Calculated properties

L10 PtCd, averaged over orientations, single crystal with fully diffuse surfaces by r2SCAN + a Boltzmann size-effect model (remark: not checked against measurements; its bulk resistivity comes from a calculation that missed its lab check) -> ρ(295 K) of a square wire, w = h = 5 nm 25.9 μΩ-cm, ρ(295 K) of a square wire, w = h = 10 nm 15.1 μΩ-cm, ρ(295 K) of a square wire, w = h = 20 nm 9.49 μΩ-cm, ρ(295 K) of a square wire, w = h = 50 nm 6.04 μΩ-cm
amorphous InGaZnO4, O atom (bonded to 2 In and 1 Ga; 3.22 Å from the defect) at an O vacancy (charge +2; the missing O was bonded to 2 In and 1 Ga; nearest metals In at 2.3 Å, Ga at 2.9 Å, In at 3.0 Å, Ga at 3.7 Å and Ga at 3.8 Å) by r2SCAN meta-GGA (remark: not checked against measurements; a learned potential made the glass; without the cell's charged background, about 0.2 eV higher per unit of positive charge; with the core hole its sign may differ) -> initial-state O 1s core-level binding energy shift relative to the O average in the defect-free film 0.09 eV, initial-state ΔBE(O 1s) vs. the same atom without the defect -0.02 eV
ruthenium aluminide [Pm-3m], free-standing (100) nanofilm (thickness 0.75 nm), 5 atomic layers, both faces Al-terminated, with 5.6 F atoms/nm² adsorbed in an ordered layer on the top face, 300 K, current along [010] by PBEsol on rescaled r2SCAN geometries (remark: not checked against measurements) -> ballistic conductance per unit width at E − E_F = -0.2 eV 8.59 G₀/nm, ballistic conductance per unit width at E − E_F = -0.1 eV 7.55 G₀/nm, ballistic conductance per unit width at E − E_F = +0.1 eV 5.37 G₀/nm, ballistic conductance per unit width at E − E_F = +0.2 eV 5.46 G₀/nm
the reaction N2H4* → 2 NH2* on Ru(0001) precovered with 1.3 PhEt per nm², 1.59 nm² cell, PhEt: ethylbenzene by r2SCAN+rVV10//rev-vdW-DF2 (remark: the same calculation in rev-vdW-DF2 missed its lab check on clean surfaces' barriers) -> reaction barrier measured from the adsorbed reactant 0.39 eV, reverse E_a relative to isolated adsorbed products 2.19 eV
nitrogen substituting for oxygen in amorphous indium gallium zinc oxide (In:Ga:Zn = 10:1:1), mean over sites by HISS (remark: a learned potential made the glass; not checked against measurements, and a related check on crystals missed; the sites that gave a value needn't be typical) -> V_O filling energy per ½N2 (charge 0 vacant, -1 occupied, ε_F at the CBM, negative if energy is released) 0.36 eV, V_O filling energy per ½N2 (charge +2 vacant, -1 occupied, ε_F at the CBM, negative if energy is released) 0.06 eV
aqueous conversion of [RuF5(H2O)]²⁻ (octahedral, doublet) to [RuF5]²⁻ (square pyramidal, quartet), balanced by liquid water by r2SCAN-D4/SMD//B3LYP-D4 with no outer waters (remark: not checked against measurements) -> Gibbs energy change under standard-state conditions at 25 °C 22.3 kJ/mol
2H-MoSe2 (P63/mmc) substitutionally doped with arsenic to 3.2×10²⁰ cm⁻³ (1% of the selenium sites), bulk layered crystal, periodic array of neutral dopants, at the undoped r2SCAN+rVV10 lattice, no spin-orbit coupling by LAK on r2SCAN+rVV10 geometries (remark: not checked against measurements) -> scattering potential of the dopant for valence band holes (product of cell volume and r.m.s. matrix element, wave vector change 0.44 Å⁻¹, 0.25 eV from the band edge) 130 eV Å³
β-silicon nitride [P6_3/m], B_{i} center, charge +1, no free-carrier scattering, 1e20 defects/cm³ by PBEsol (partly with r2SCAN force constants) + T-matrix and Boltzmann transport (remark: the same calculation in r2SCAN missed its lab check on dopants that give free carriers; the defect's scattering is probably a little low; this method makes the pure crystal's conductivity far too high) -> mean defect scattering rate of 2 THz phonons 1.2 ns⁻¹, mean defect scattering rate of 3 THz phonons 15 ns⁻¹, mean defect scattering rate of 4 THz phonons 71 ns⁻¹, mean defect scattering rate of 6 THz phonons 75 ns⁻¹, mean defect scattering rate of 8 THz phonons 120 ns⁻¹, mean defect scattering rate of 12 THz phonons 120 ns⁻¹
reaction of Sn(OH)2(CH3)(OSn(OH)2(CH3)) with H2O2 in water to yield Sn(OH)3(CH3) and Sn(OH)2(CH3)(OOH), undissociated molecules at 1 mol/L in pure water, no explicit solvent by r2SCAN-D4/SMD//B3LYP-D4 (remark: checked against only a few measurements) -> reaction free energy at 25 °C -1.4 kJ/mol
F interstitial in amorphous Ga-Zn-O (Ga:Zn = 2:1), at a site where it rests at charge -1 as a fluoride ion, with F bonded to Ga at 2.05 Å, Ga at 2.05 Å, Fermi level at the conduction band minimum, against ½F2 by HSE06 hybrid DFT (remark: a learned potential made the glass; not checked against measurements; one site in one model) -> defect formation energy, q = -1 -3.41 eV
gas-phase dissociation CH2(SiMe3)2 → CH2SiMe3 + SiMe3, parent molecule: bis(trimethylsilyl)methane by ωB97M-V//ωB97X-D3(BJ) (remark: not checked against measurements) -> bond cleavage energy at 0 K 4.03 eV
reaction HBr* → Br* + H* on Si-terminated ZrSi2(021) (axes c < a < b) by rev-vdW-DF2 (remark: the saddle is mainly another motion than the bond's breaking) -> TS Br···H distance (bond cleavage) 1.47 Å, magnitude of the imaginary frequency at the transition state in the rigid-slab approximation 330 cm⁻¹, net Bader charge of the adsorbate at the transition state -0.06 e, ZPE difference between transition state and initial state -0.04 eV